First-principles data

With r²SCAN+U, we obtain for Re2Fe2Ca3O12 [P1, No. 1] a mass per unit volume of 5.83 g/cm^3 and an energy relative to the most stable decomposition products of 29 meV per atom.
Calculations on chalcopyrite BeSiAs2 (temperature: 300, grain: 50, mass of: Be, mass: 65.0) with Boltzmann equation in r²SCAN, with Be's mass set to 65 yield an off-diagonal share of the phonon thermal conductivity at room temperature from r2SCAN Boltzmann transport with one atomic species assigned a different mass of 0.49 %, a four-phonon scattering fraction for heat-carrying modes at room temperature from the Boltzmann transport equation with r2SCAN and an altered atomic mass for one element of 6.6 %, a mean free path above which phonons carry half of the heat at room temperature (Boltzmann transport equation, r²SCAN, altered mass for one element) of 223.8 nm, an a-axis lattice thermal conductivity κ_lat at room temperature with mass substitution on one element (r2SCAN, phonon BTE) of 45.53 W/m-K, a κl,b (300 K, BTE, r2SCAN, mass substitution on one element) of 45.53 W/m-K and a κL along c at room temperature (r2SCAN BTE, mass of one atomic species changed) of 43.35 W/m-K.
Calculations on SbSeBr [Pnma] with rev-vdW-DF2 yield a mass per unit volume of 5.37 g/cm^3 and an energy relative to the most stable decomposition products of -39 meV per atom. In the lab, SbSeBr (Pnma) shows a density of 5.57 g/cm³ (298 K, X-ray).
With HSE06 hybrid DFT, we obtain for MnMgGe2O6 [C2/c, No. 15] (remark: without scattering by spins) a HSE06 lattice thermal conductivity in the a direction at room temperature from the phonon BTE of 5.63 W/m-K, a HSE06-BTE κl ∥ b at room temperature of 5.52 W/m-K, a lattice thermal cond. κ_latt ∥ c (T = 300 K, HSE06, Boltzmann eq.) of 8.00 W/m-K, a Tr(κL)/3 of the isotope-pure crystal at room temperature from the phonon Boltzmann equation with HSE06 of 6.67 W/m-K and a HSE06 BTE lattice thermal conductivity κL in the best-conducting direction at room temperature of 9.44 W/m-K.
Calculations on a (103)-oriented surface of ZrSc2N3 [Immm, No. 71] with GGA-PBEsol yield a work function φ of 2.39 eV.
With r²SCAN+U, we obtain for MoAlO4 [Cmmm, No. 65] a phonon mean free path at 50% cumulative lattice thermal conductivity at room temperature (BTE, r2SCAN+U) of 32.5 nm and a four-phonon scattering fraction for heat-carrying modes at room temperature from the Boltzmann transport equation with r2SCAN+U of 4.7 %.
Calculations on MnK2Br5 [Cmcm, No. 63] with r²SCAN+rVV10 yield a G of 5 GPa and an E of 14 GPa.
Calculations on ZnHgMg14O16 [P4/mmm, No. 123] with HSE06 hybrid DFT yield a calculated bandgap of 3.04 eV.
With a photodiode's simulation (drift-diffusion, with HSE06's gap and AMSET on r²SCAN's bands), we obtain for Rb2HfS4 [Pbca] a photodiode 3 dB bandwidth of 0.99 GHz, a product of 3 dB bandwidth and QE of 0.99 GHz, a photodiode saturation current density of 83.2 A/cm² and a quantum efficiency under 266 nm illumination of 100 %.
With r2SCAN meta-GGA, we obtain for Pd2GdO4 [I4_1/a, No. 88] a heat of formation of -1.77 eV atom⁻¹.
With r2SCAN meta-GGA, we obtain for a (100)-oriented surface of Ga3ZnLa [I4mm, No. 107] a surface energy per unit area of 0.94 J/m^2.
Calculations on a (001)-oriented surface of Mo2Ba3O7 [I4/mmm, No. 139] with r2SCAN meta-GGA yield an ionisation energy of 1.03 eV.
With r2SCAN meta-GGA, we obtain for IrLaSr [P2_1/m, No. 11] a heat of formation of -0.51 eV atom⁻¹.
Calculations on a (103)-oriented surface of In3IrSc4 [P4/mmm, No. 123] with r²SCAN+rVV10 yield a work function φ of 3.82 eV.
With r²SCAN+rVV10, we obtain for the (114) surface of Sn5SbTe4 [I4/mmm] a surface energy per unit area of 0.40 J/m^2.
With AMSET without the carriers' screening of phonons (r²SCAN's bands fitted to HSE06's, with spin-orbit coupling), we obtain for Na2ZnPtO4 [P2/m] a ratio of POP to total scattering rate for holes in the pristine crystal at T = 600 K of 99 %, a best-to-worst-axis S²σ ratio at 600 K from AMSET, at the hole concentration that maximises the best-axis S²σ of 19.3, an AMSET best-axis power factor S²σ at optimal hole doping at 600 K of 6.5 μW/(cm K²), a p-type conductivity at p = 10¹⁹ cm⁻³ and 600 K (AMSET) of 3 S/cm and a hole mobility at p = 10¹⁹ cm⁻³ and 600 K (AMSET) of 2 cm²/(V s).